First-principles data

Q: What does r2SCAN give for one impact of a neutral 50 eV Ar atom on surface-fluorinated monoclinic HfO2(-111) (F areal density 18.3 nm⁻²) (incident along the normal, aimed at a point 0.1 Å from the highest Hf atom, on a line that passes 0.54 Å from F 1.8 Å above the top and 0.10 Å from Hf at the top, slab at 0 K) (remark: not checked against measurements; one trajectory, not a mean)?
A: The net energy change of the relaxed slab plus any departed species at rest, relative to the pristine slab and the free projectile is 7.93 eV.